Calculated properties

PBE run on ZrCuSi2 in P4/nmm finished: DOS near EF (about ±0.4 eV) = 0.347 states/eV per atom
MS2 run on TiCu in Amm2, titanium-site zirconium (Zr_Ti) (site 3 of 3), doped with 16.7% zirconium finished: DOS near EF (about ±0.4 eV) = 0.951 states/eV per atom
optB88-vdW run on TaWTe4 in P-6m2, tellurium-site iodine (I_Te) (next to 3 W), doped with 25% iodine finished: DOS near EF (about ±0.4 eV) = 0.907 states/eV per atom
GFN1-xTB (tight binding) run on SnSi7 in P3m1, tin-site aluminum (Al_Sn), sublattice concentration 1/4 finished: DOS near EF (about ±0.4 eV) = 0.134 states/eV per atom
r²SCAN run on AgPt3Au2 in C2 finished: DOS near EF (about ±0.4 eV) = 0.700 states/eV per atom, energy of mixing ΔE_mix (reference states: Ag2Au and Pt2Au, both in space group C2/c) = -23.01 meV per atom
LDA run on TiZr5N6 in P-6m2 finished: DOS near EF (about ±0.4 eV) = 0.285 states/eV per atom
LDA run on Hf2CN in R-3m finished: DOS near EF (about ±0.4 eV) = 0.220 states/eV per atom
PBEsol run on Si3CGe2 in P3m1, neutral germanium-on-silicon antisite defect (Ge_Si) (next to 1 C), simulation box of 24 atoms finished: DOS near EF (about ±0.4 eV) = 0.141 states/eV per atom
PBE+D3 run on In3NAsSb in P3m1, neutral indium vacancy (V_In) (next to 1 As and 3 Sb), simulation box of 24 atoms finished: DOS near EF (about ±0.4 eV) = 0.309 states/eV per atom
PBE run on MnCoPtNi in Imma finished: DOS near EF (about ±0.4 eV) = 1.128 states/eV per atom, electron spin polarization in an energy window around EF = -4.77 %, maximum site-projected spin moment = 2.982 μ_B
r²SCAN run on LaY3Se4 in Pm-3m finished: DOS near EF (about ±0.4 eV) = 0.537 states/eV per atom
r²SCAN+D3(BJ) run on CdSnTe3 in R3m, tin-site antimony (Sb_Sn), doped with 14.3% antimony finished: DOS near EF (about ±0.4 eV) = 0.496 states/eV per atom
r²SCAN+rVV10+SOC run on WNbSeSTe2 in P3m1 (remark: doubtful: the average over energy may be far from the value at the Fermi level itself, and can even change the other way) finished: DOS near EF (about ±0.4 eV) = 0.425 states/eV per atom
LDA run on Nb3WC4 in Pm-3m (remark: doubtful) finished: DOS near EF (about ±0.4 eV) = 0.375 states/eV per atom, energy of mixing ΔE_mix (reference states: NbC and WC, both in space group Fm-3m) = -1.980 meV per atom
PBEsol run on W3GaN in Pm-3m finished: DOS near EF (about ±0.4 eV) = 0.449 states/eV per atom
PBEsol run on In3NPAs in P3m1, Ge substituting for As, 1 in 9 finished: DOS near EF (about ±0.4 eV) = 0.123 states/eV per atom
PBE run on Nb2VN3 in P-6m2, neutral nitrogen vacancy (Vac_N) (next to 3 Nb and 3 V), simulation box of 24 atoms finished: DOS near EF (about ±0.4 eV) = 0.397 states/eV per atom, electron spin polarization in an energy window around EF = 10.00 %, net spin magnetization integrated over the cell = 0.845 μ_B, maximum site-projected spin moment = 0.254 μ_B
PBE run on Hf3Ti in Imm2 finished: DOS near EF (about ±0.4 eV) = 1.013 states/eV per atom
r²SCAN run on FePdSi4 in R-3m, neutral silicon vacancy (V_Si) (7-fold site), simulation box of 24 atoms finished: DOS near EF (about ±0.4 eV) = 0.432 states/eV per atom
PBE+D4 run on Ba in Im-3m finished: DOS near EF (about ±0.4 eV) = 1.335 states/eV per atom, elastic stiffness constant C11 = 8.00 GPa, elastic stiffness constant C12 = 8.01 GPa, elastic stiffness constant C44 = 9.99 GPa; vs experiment: C11 = 12.6 GPa (single crystal), C12 = 8 GPa (single crystal), C44 = 10 GPa (bcc)
PBE run on Ta2NbCo8Al in C2/m finished: DOS near EF (about ±0.4 eV) = 0.716 states/eV per atom, energy of mixing ΔE_mix (reference states: Ta3Co8Al and Nb3Co8Al, both in space group C2/m) = 0.206 meV per atom
LDA run on Ti2SiGe in P2/m, neutral Ge vacancy, 24-atom cell finished: DOS near EF (about ±0.4 eV) = 0.756 states/eV per atom
PBE run on L12 VPt3, neutral interstitial hydrogen (H_i), simulation box of 32 atoms finished: DOS near EF (about ±0.4 eV) = 1.022 states/eV per atom, electron spin polarization in an energy window around EF = 67.72 %, net spin magnetization integrated over the cell = 10.66 μ_B
PW91 run on AgCuIn4 in I422, silver-site magnesium (Mg_Ag), sublattice concentration 1/4 finished: DOS near EF (about ±0.4 eV) = 0.385 states/eV per atom